Calculated properties

Q: What does r²SCAN+rVV10 give for the reaction O-H* + O-TaCl4* → (O)2TaCl3* + HCl (later ligand exchange; following O-H* + TaCl5 → O-TaCl4* + HCl; the grafted Ta is bonded to one O of the surface; one surface proton has also moved) on a-Ta2O5 surface, OH coverage 4.7 nm⁻² (1.27 nm² cell) (remark: one patch of a glass that a learned potential made)?
A: The zero-point energy difference between transition state and initial state is -0.13 eV.

Task: estimate the HSE06 on r²SCAN geometries result for an excess Ga atom in non-crystalline Ga2O3 (mean over cells' lowest sites) (remark: not checked against measurements; a learned potential made the glass; charge or spin leaves the guest in some cells; an electronic state is unsure; a charge between them is left out, as it didn't stay on the guest).
Answer: E(+1/+3) - E_VBM 3.07 eV

Task: estimate the transition-state theory on r²SCAN+rVV10 result for the reaction AlCl3(g) → AlCl2* + Cl* (dissociative adsorption; AlCl2 goes to the Ge rest atom and Cl to the Ge adatom) at an adatom and the nearest rest atom (bare Ge and bare Ge) on clean Ge(111)-2×2 with adatoms (1.66 nm² cell) (remark: this method missed its lab check on barriers; the saddle may be that of another motion).
Answer: log10[k(300 °C)/s⁻¹], starting from the adsorbed state 4.7, log10[k(400 °C)/s⁻¹], starting from the adsorbed state 5.9 and log10[k(500 °C)/s⁻¹], starting from the adsorbed state 6.7

Task: estimate the r2SCAN result for cleavage along a (0001) plane doped with Pb at Ru sites in hexagonal ruthenium metal (space group P63/mmc, hexagonal) (3.95 Pb per nm² or 1 per 4 primitive cells of the plane, neutral cell, cut between atomic planes 2.13 Å apart) (remark: not checked against measurements; r2SCAN probably overstates the clean faces' magnetism).
Answer: ideal work of separation to form two relaxed surfaces 3.47 J/m2